Simulation summary

With DD-PBE0 on HSE06 geometries, we obtain for a germanium–sodium defect pair (Ge_Si–Na_i) in alpha-quartz SiO2 (charge 0, spin 1/2, about C1 symmetry, nucleus: Ge with 4 O at 1.82 to 1.91 Å, part of the defect and with the most spin) (remark: this charge is never the stable one; the isotropic part lacks core polarization) an isotropic ⁷³Ge hyperfine coupling a of -791 MHz and an axial ⁷³Ge hyperfine coupling b (A∥ = a + 2b) of -15.5 MHz. With PBEsol ΔSCF on r2SCAN geometries, we obtain for Be on Ga's site next to Ge on Ga's site in wurtzite GaN (space group P63mc) (charge 0, atom: Be with 4 N at 1.79 to 1.93 Å, part of the defect) (remark: such values missed their lab check, which had only other elements) a core-level Be 1s binding-energy shift (relative to Be on Ga's site at charge -1) of 0.51 eV. Calculations on the reaction TiCl3* → TiCl2* + Cl* (further dissociation; following TiCl4 → TiCl3* + Cl*; the grafted Ti is bonded to two O of the surface) on adsorbate-free monoclinic HfO2(-111) (A = 1.31 nm² per surface cell) with ωB97M-V//r2SCAN+rVV10 (remark: not checked against measurements) yield an activation barrier of 0.08 eV and a reverse barrier of 0.21 eV. Calculations on the band of the Si-H stretch of SiH bonded to three Si (2 modes per cell) beside the reacting site before the step SiH2Cl2(g) → SiH2Cl* + Cl* (at two bonded surface atoms (bare Ge and bare Ge)) on Si(110) surface with all other sites capped by H (in-plane cell area of 1.3 nm²) with PBEsol (remark: not checked against measurements; rough, from few k-points) yield an infrared intensity (per cell, summed over both in-plane directions) of 150 km/mol. Calculations on N on O's site next to Sb on Sn's site in rutile SnO2 (space group P42/mnm) (charge +1, spin 1/2, about Cs symmetry, nucleus: O with 1 Sb at 2.00 Å and 2 Sn at 2.12 Å, 2.85 Å from the atom with the most spin, mean of 2 alike) with HSE06 yield an isotropic ¹⁷O hyperfine coupling a of -3.11 MHz, an axial ¹⁷O hyperfine coupling b (A∥ = a + 2b) of -3.36 MHz, a quadrupole coupling eQVzz/h of ¹⁷O of 6.91 MHz, a field-gradient asymmetry η of 0.56, a net spin on the atom (in its Voronoi cell) of 0.016 electrons and a net s spin on the atom (in its PAW sphere) of 0.001 electrons. Calculations on a lithium–titanium defect pair (LiGa–TiGa) in beta-Ga2O3 (space group C2/m) (charge 0, spin 1/2, on the Ga site with 4 O at a mean 1.84 Å and the Ga site with 6 O at a mean 2.00 Å, about C1 symmetry, nucleus: Ga with 6 O at 1.92 to 2.08 Å, 2.01 Å from the atom with the most spin) with HSE06 (remark: the isotropic part lacks core polarization) yield a principal ⁶⁹Ga hyperfine value (smallest in size) of -56.1 MHz, a principal ⁶⁹Ga hyperfine value (middle in size) of -56.8 MHz and a principal ⁶⁹Ga hyperfine value (largest in size) of -57.7 MHz. Calculations on an N atom (in C10H29N5Ta; bonded to 2 C and Ta; N-C 1.45 to 1.46 Å, N-Ta 2.06 Å; one of 2 alike) of reacted Ta(NMe2)5 (split into C8H23N4Ta (on N and Si), H (on N) and C2H6N (on Si)) on bare (0001) β-Si3N4 (coverage 0.67 × 10¹⁴ cm⁻²) with r2SCAN ΔSCF on r2SCAN+rVV10 geometries (remark: its lab check passed, but had no case like this; the surface is metastable, as it has a lower form; other products may be lower) yield a core-level N 1s binding energy (from the vacuum level of the adsorbate-free surface, calibrated to one measured line) of 403.93 eV, a core-level N 1s binding-energy shift (relative to the substrate's own line) of 1.29 eV, an initial-state part of the N 1s shift (relative to the substrate's own line) of 1.45 eV and a final-state (screening) part of the N 1s shift (relative to the substrate's own line) of -0.16 eV. With PBEsol on rescaled r2SCAN geometries, we obtain for (100) cleavage with In replacing Mo atoms at the fracture plane in Mo (space group Im-3m) (Γ_In = 2.52 nm⁻² (1 per 4 primitive 2D cells), cell charge q = 0, cleaved between atomic planes spaced by 1.58 Å) (remark: not checked against measurements; may be of another magnetic state) a change in the rigid work of separation per In atom (from the pure crystal's) of -2.72 eV, a peak traction (in rigid separation, estimated at r2SCAN's peak opening) of 37.0 GPa and a relative change in the peak traction (from the pure crystal's, estimated at r2SCAN's peak opening) of -12.4 %. Calculations on Al(CH3)3* dissociating to Al(CH3)2* + CH3* on Al/Cu-terminated θ-CuAl2 (101) with optB88-vdW//rev-vdW-DF2 (remark: the same calculation in rev-vdW-DF2 missed its lab check; it probably has a faster way to split) yield an activation barrier from the adsorbed reactant of 0.01 eV and an energy of the transition state relative to the gas-phase reactant of -0.89 eV. With r2SCAN+rVV10, we obtain for magnesium and niobium co-doped tetragonal-phase Hf0.5Zr0.5O2 (P42/nmc), at 6.25% and 12.5% of cation sites, respectively (σ = 0, single SQS configuration, Hf13Zr13Nb4Mg2O64) (remark: not checked against measurements; the tetragonal cell is distorted, and is tetragonal only on average) a Hill bulk modulus of 179 GPa and a Hill shear modulus of 46 GPa. Calculations on the elementary step MoN(PF3)3* → Mo(PF3)3* + N* over Mo/N-terminated β-Mo2N(001) with optB88-vdW//rev-vdW-DF2 (remark: the same calculation in rev-vdW-DF2 missed its lab check; the program warned about an electronic state) yield an activation barrier from the adsorbed reactant of 0.14 eV. Calculations on Ni on Zn's site in MgZn3Se4 (space group P-43m) (an ordered alloy) with HSE06 (remark: less sure for a partly filled d or f shell; the host's gap may be too narrow; this method missed its lab check) yield a transition level above valence band (0/-1) of 2.01 eV and a transition level below conduction band (0/-1) of 0.63 eV.